Calculated properties

According to HSE06, a Fe-for-Pd substitution in tetragonal PbPdF₄ (space group #140) (1 in 4) (remark: doubtful) has a computed largest E_g near the Fermi energy of 1.935 eV.
At the HSE06 level, orthorhombic Ca₂AgGa₆Sn (space group #21) shows an average DOS within approximately ±0.4 eV of the Fermi level of 0.192 states/eV per atom.
According to r2SCAN, an Al-for-Fe substitution in cubic HfTaFe₄ (space group #216) (1 in 16) (remark: doubtful) has a net magnetic moment of the simulation cell (spin only) of 26.65 μB.
According to HSE06, neutral interstitial H in hexagonal HfZrCTe (space group #186) (32-atom cell) has an average DOS within approximately ±0.4 eV of the Fermi level of 0.230 states/eV per atom.
At the r2SCAN-L level, monoclinic Ca₂Pd₆Sb (space group #12) shows an average DOS within approximately ±0.2 eV of the Fermi level of 0.483 states/eV per atom.
According to HSEsol, the (110) surface of Mg3La4Y (space group P4/mmm) (8.2 Å film) has a computed electronic band gap of 0.0 eV.
At the PBEsol level, the (10-10) surface of HfPdAs (space group P-62m) (23.0 Å film) shows a work function φ of 3.8 eV.
According to PBEsol, a thin (112̄0)-oriented layer of NaTiS₂ (about 10 Å thick) has an average DOS within approximately ±0.2 eV of the Fermi level of 0.446 states/eV per atom.
According to r2SCAN, tetragonal Cs₂NaFeBr₆ (space group #139) (remark: not the ground state) has a largest on-site spin moment of 4.010 μB.
At the PBEsol level, cubic LaRhSi (space group #198) shows an average DOS within approximately ±0.4 eV of the Fermi level of 0.471 states/eV per atom.
At the PBEsol level, a Hf-for-vanadium substitution (site 2 of 2) in rhombohedral Sc₃VO₆ (space group #148) (1 in 4) shows an average DOS within approximately ±0.4 eV of the Fermi level of 0.273 states/eV per atom, a spin polarization near E_F of 99.84 %, a net magnetic moment of the simulation cell (spin only) of 7 μB and a largest on-site spin moment of 1.796 μB.
According to r2SCAN, Co4Ru2NiPdCu6 (space group Amm2) has an average distance between Pd and its 12 nearest neighbours of 2.575 Å.